Calculated properties

With r²SCAN + Landauer transport, we obtain for P at the Σ3 (112)[1-10] symmetric tilt grain boundary (coherent twin) in bcc W (substituting for W, 2.71 solute atoms per nm²) (remark: this method missed its lab check on pure metals' clean boundaries; may not be converged) a solute contribution to the specific grain boundary resistance of 0.429 fΩ m², an area-specific resistance of 1.42 fΩ m², a mean electron reflection probability of 54.4 % and a Landauer conductance per unit area of 0.3818 ×10¹⁵ S/m².